First-principles data

| compound | symmetry | system | method | result |
|---|---|---|---|---|
| Al₄CdAs₂Se₄ | C222, No. 21 | substitutional Be on the Al site (Be(Al)) | r2SCAN+rVV10, against HSE06's band edges | defect's donor level, below the conduction-band bottom 2.33 eV; dopant acceptor level above the valence-band top 0.48 eV; defect's deepest level, from the nearer band edge 0.48 eV |
| CuHgBeAlTe4 | Pc | interstitial H | r2SCAN, against HSE06's band edges | defect's donor level, below the conduction-band bottom 1.15 eV; defect's deepest level, from the nearer band edge 0.69 eV; defect's acceptor level, above the valence-band top 0.69 eV; formation energy of interstitial H⁺ at the valence-band top 1.15 eV |
| ordered Mg₀.₅Cd₁.₅Sb₄SiBr₈ | P3m1, No. 156 | H interstitial defect (Hᵢ) | r2SCAN+rVV10, against HSE06's band edges | defect's donor level, below the conduction-band bottom 1.00 eV; defect's acceptor level, above the valence-band top 0.41 eV; defect's deepest level, from the nearer band edge 0.41 eV; formation energy of interstitial H⁺ at the valence-band top 1.32 eV |
| TaAuCu₂Te₄ | P4̄2m, No. 111 | H interstitial defect (Hᵢ) | r2SCAN+rVV10, against HSE06's band edges | defect's donor level, below the conduction-band bottom 1.02 eV; defect's acceptor level, above the valence-band top 0.57 eV; defect's deepest level, from the nearer band edge 0.57 eV; formation energy of interstitial H⁺ at the valence-band top 1.44 eV |
| Cu3SbS3 | Pnma | interstitial H | r2SCAN, against HSE06's band edges | defect's donor level, below the conduction-band bottom 0.92 eV; defect's acceptor level, above the valence-band top 0.72 eV; defect's deepest level, from the nearer band edge 0.72 eV; formation energy of interstitial H⁺ at the valence-band top 0.85 eV |
| ZnCuRbTe₂ | I4̄m2, No. 119 | H interstitial defect (Hᵢ) | r2SCAN, against HSE06's band edges | defect's donor level, below the conduction-band bottom 0.91 eV; defect's acceptor level, above the valence-band top 0.92 eV; defect's deepest level, from the nearer band edge 0.91 eV |
| MgCu₂SiTe₄ | Pmn2₁, No. 31 | H interstitial defect (Hᵢ) | r2SCAN+rVV10, against HSE06's band edges | defect's donor level, below the conduction-band bottom 1.17 eV; defect's acceptor level, above the valence-band top 0.38 eV; defect's deepest level, from the nearer band edge 0.38 eV; formation energy of interstitial H⁺ at the valence-band top 1.42 eV |
| TlYTeSe | R3m | interstitial H | r2SCAN+rVV10, against HSE06's band edges | defect's donor level, below the conduction-band bottom 1.38 eV; formation energy of interstitial H⁺ at the valence-band top 1.74 eV |